Calculated properties

Q: What does DFT (r2SCAN) give for Li₁₂Cu₅MgAl₁₅Se₇S₂₅ in P1?
A: The magnetization M is 0.00 μB per atom.

Q: What does DFT (r2SCAN) give for Mo₂CoGa₃ in P4₁32 (remark: the magnetic order is undecided)?
A: The magnetization M is 0.03 μB per atom.

Q: What does DFT (r2SCAN) give for K₅Ti₃ON₅ in Ima2?
A: The magnetization M is 0.00 μB per atom.

Q: What does DFT (r2SCAN) give for NdZnAl₃ in I4mm (remark: 4f moments left out)?
A: The magnetization M is 0.00 μB per atom.

Task: estimate the DFT (r2SCAN) result for TiTaVO7 in P213.
Answer: magnetization M 0.00 μB per atom

Task: estimate the hybrid DFT (HSE06) result for Cu₂RhSiS₄ in I4̄2m.
Answer: magnetization M 0.00 μB per atom

Task: estimate the DFT (r2SCAN) result for Mg₂₉Hf₆BiN₄ in P2/m.
Answer: magnetization M 0.00 μB per atom

Task: estimate the r2SCAN+rVV10 result for HgAl2SiAs4 in I-42m.
Answer: magnetization M 0.00 μB per atom

Task: estimate the DFT (r2SCAN) result for Fe6Ga2BC in R-3m.
Answer: magnetization M 0.00 μB per atom

Task: estimate the DFT (r2SCAN) result for ZrRh₂ in Pnma.
Answer: magnetization M 0.00 μB per atom

Q: What does r2SCAN+rVV10 give for In2Se3 in R3m?
A: The magnetization M is 0.00 μB per atom.

Task: estimate the r2SCAN+rVV10 result for Mg₈Bi₇ in P3̄m1.
Answer: magnetization M 0.00 μB per atom